formula	space group	functional	average distance d$_{avg}$ from In to the 5 nearest atoms [Å]
YInAl$_{2}$O$_{6}$	Imm2, no. 44	DFT-PBE	2.218